First-principles data

We ran r²SCAN+SOC on BaAgTaS4 [P21/m] and found that its spin-splitting energy ΔE (VB) is 0.00 meV, its VB spin-splitting coefficient α is 0.00 eV Å, its conduction-band spin splitting is 0.00 meV and its spin-splitting coefficient αCB is 0.00 eV Å.
We ran r²SCAN+SOC on NaMg3AlMo5O20 [P-1, triclinic] and found that its spin-splitting energy ΔE (VB) is 0.00 meV, its VB spin-splitting coefficient α is 0.00 eV Å, its conduction-band spin splitting is 0.00 meV and its spin-splitting coefficient αCB is 0.00 eV Å.
When Sr2As6O11 [P1, triclinic] is calculated with r²SCAN+SOC, the spin-splitting energy ΔE (VB) is 0.00 meV and the conduction-band spin splitting is 0.00 meV.
We ran r²SCAN+SOC on NaMg2TcN4 [Pmn2_1, orthorhombic] and found that its spin-splitting energy ΔE (VB) is 1 meV and its conduction-band spin splitting is 0.00 meV.
We ran r²SCAN+SOC on Cs3Ca2PbF9 [P-3m1] and found that its spin-splitting energy ΔE (VB) is 0.00 meV, its VB spin-splitting coefficient α is 0.00 eV Å, its split-off gap in the conduction band is 1.20 eV, its conduction-band spin splitting is 0.00 meV and its spin-splitting coefficient αCB is 0.00 eV Å.
We ran r²SCAN+SOC on Hg2SeO2F2 [P2/c, monoclinic] and found that its spin-splitting energy ΔE (VB) is 0.00 meV, its VB spin-splitting coefficient α is 0.00 eV Å, its conduction-band spin splitting is 0.00 meV and its spin-splitting coefficient αCB is 0.00 eV Å.
When K3Ag2CeBr9 [P-3m1, trigonal] is calculated with r²SCAN+SOC, the spin-splitting energy ΔE (VB) is 0.00 meV, the VB spin-splitting coefficient α is 0.00 eV Å, the conduction-band spin splitting is 0.00 meV and the spin-splitting coefficient αCB is 0.00 eV Å.
We ran r²SCAN+SOC on C26H32N2O2 [P1, triclinic] and found that its spin-splitting energy ΔE (VB) is 0.00 meV and its conduction-band spin splitting is 0.00 meV.
We ran r²SCAN+SOC on Zn2PtO4 [P4322] and found that its spin-splitting energy ΔE (VB) is 11 meV, its VB spin-splitting coefficient α is 0.09 eV Å and its conduction-band spin splitting is 6 meV.
We ran r²SCAN+SOC on C11H9N3O2S [P2_1, monoclinic] and found that its spin-splitting energy ΔE (VB) is 0.00 meV and its conduction-band spin splitting is 0.00 meV.
When NaTl2InCl6 [P21/c] is calculated with r²SCAN+SOC, the spin-splitting energy ΔE (VB) is 0.00 meV, the VB spin-splitting coefficient α is 0.00 eV Å, the conduction-band spin splitting is 0.00 meV and the spin-splitting coefficient αCB is 0.00 eV Å.
We ran r²SCAN+SOC on SrGeV2O8 [C2/c, monoclinic] and found that its spin-splitting energy ΔE (VB) is 0.00 meV, its VB spin-splitting coefficient α is 0.00 eV Å, its conduction-band spin splitting is 0.00 meV and its spin-splitting coefficient αCB is 0.00 eV Å.
When C18H15Cl3O2 [P-1] is calculated with r²SCAN+SOC, the spin-splitting energy ΔE (VB) is 0.00 meV, the VB spin-splitting coefficient α is 0.00 eV Å, the conduction-band spin splitting is 0.00 meV and the spin-splitting coefficient αCB is 0.00 eV Å.
When LiTl3S2 [C2/m] is calculated with r²SCAN+SOC, the spin-splitting energy ΔE (VB) is 0.00 meV, the VB spin-splitting coefficient α is 0.00 eV Å, the conduction-band spin splitting is 0.00 meV and the spin-splitting coefficient αCB is 0.00 eV Å.
We ran r²SCAN+SOC on Ga2Al2As2O9 [Pbam, orthorhombic] and found that its spin-splitting energy ΔE (VB) is 0.00 meV, its VB spin-splitting coefficient α is 0.00 eV Å, its conduction-band spin splitting is 0.00 meV and its spin-splitting coefficient αCB is 0.00 eV Å.
We ran r²SCAN+SOC on C13H15FN2O3 [P-1] and found that its spin-splitting energy ΔE (VB) is 0.00 meV, its VB spin-splitting coefficient α is 0.00 eV Å, its conduction-band spin splitting is 0.00 meV and its spin-splitting coefficient αCB is 0.00 eV Å.
We ran r²SCAN+SOC on PbZrO3 [P4mm] and found that its spin-splitting energy ΔE (VB) is 10 meV, its VB spin-splitting coefficient α is 0.32 eV Å, its conduction-band spin splitting is 36 meV and its spin-splitting coefficient αCB is 0.57 eV Å.
When Na2SrZn2O4 [C2/m, monoclinic] is calculated with r²SCAN+SOC, the spin-splitting energy ΔE (VB) is 0.00 meV, the VB spin-splitting coefficient α is 0.00 eV Å, the conduction-band spin splitting is 0.00 meV and the spin-splitting coefficient αCB is 0.00 eV Å.
When C9H14CuF3O3S [P-1, triclinic] is calculated with r²SCAN+SOC, the spin-splitting energy ΔE (VB) is 0.00 meV, the VB spin-splitting coefficient α is 0.00 eV Å, the conduction-band spin splitting is 0.00 meV and the spin-splitting coefficient αCB is 0.00 eV Å.
When Pb2UO2(TeO3)3 [P2_1/c, monoclinic] is calculated with r²SCAN+SOC, the spin-splitting energy ΔE (VB) is 0.00 meV, the VB spin-splitting coefficient α is 0.00 eV Å, the conduction-band spin splitting is 0.00 meV and the spin-splitting coefficient αCB is 0.00 eV Å.
When C8H10N8O4Zn2 [C2/c] is calculated with r²SCAN+SOC, the spin-splitting energy ΔE (VB) is 0.00 meV, the VB spin-splitting coefficient α is 0.00 eV Å, the conduction-band spin splitting is 0.00 meV and the spin-splitting coefficient αCB is 0.00 eV Å.
We ran r²SCAN+SOC on BaInF5 [P2_1/c, monoclinic] and found that its spin-splitting energy ΔE (VB) is 0.00 meV, its VB spin-splitting coefficient α is 0.00 eV Å, its conduction-band spin splitting is 0.00 meV and its spin-splitting coefficient αCB is 0.00 eV Å.
When Na2Pb(SeO4)2 [R-3m, rhombohedral] is calculated with r²SCAN+SOC, the spin-splitting energy ΔE (VB) is 0.00 meV, the VB spin-splitting coefficient α is 0.00 eV Å, the conduction-band spin splitting is 0.00 meV and the spin-splitting coefficient αCB is 0.00 eV Å.
When ordered Ba0.2Sr0.8H2 [R-3m, rhombohedral] is calculated with r²SCAN+SOC, the spin-splitting energy ΔE (VB) is 0.00 meV, the VB spin-splitting coefficient α is 0.00 eV Å, the conduction-band spin splitting is 0.00 meV and the spin-splitting coefficient αCB is 0.00 eV Å.
We ran r²SCAN+SOC on NaScCl4 [C2/c, monoclinic] and found that its spin-splitting energy ΔE (VB) is 0.00 meV, its VB spin-splitting coefficient α is 0.00 eV Å, its conduction-band spin splitting is 0.00 meV and its spin-splitting coefficient αCB is 0.00 eV Å.
When HgZn(SCN)4 [I-4, tetragonal] is calculated with r²SCAN+SOC, the spin-splitting energy ΔE (VB) is 0.00 meV and the conduction-band spin splitting is 0.00 meV.
We ran r²SCAN+SOC on Zn2OS [I-42d, tetragonal] and found that its spin-splitting energy ΔE (VB) is 0.00 meV and its conduction-band spin splitting is 0.00 meV.
We ran r²SCAN+SOC on C14H14N2O4Zn [P-1, triclinic] and found that its spin-splitting energy ΔE (VB) is 0.00 meV, its VB spin-splitting coefficient α is 0.00 eV Å, its conduction-band spin splitting is 0.00 meV and its spin-splitting coefficient αCB is 0.00 eV Å.
When CaAgP [P4/nmm, tetragonal] is calculated with r²SCAN+SOC, the spin-splitting energy ΔE (VB) is 0.00 meV, the VB spin-splitting coefficient α is 0.00 eV Å, the conduction-band spin splitting is 0.00 meV and the spin-splitting coefficient αCB is 0.00 eV Å.
When CsK(OH)I [P21/m] is calculated with r²SCAN+SOC, the spin-splitting energy ΔE (VB) is 0.00 meV, the VB spin-splitting coefficient α is 0.00 eV Å, the conduction-band spin splitting is 0.00 meV and the spin-splitting coefficient αCB is 0.00 eV Å.
When K2TiBr4F2 [C2/m, monoclinic] is calculated with r²SCAN+SOC, the spin-splitting energy ΔE (VB) is 0.00 meV, the VB spin-splitting coefficient α is 0.00 eV Å, the conduction-band spin splitting is 0.00 meV and the spin-splitting coefficient αCB is 0.00 eV Å.
We ran r²SCAN+SOC on LiAc(CN2)2 [P2_1/m, monoclinic] and found that its spin-splitting energy ΔE (VB) is 0.00 meV, its VB spin-splitting coefficient α is 0.00 eV Å, its conduction-band spin splitting is 0.00 meV and its spin-splitting coefficient αCB is 0.00 eV Å.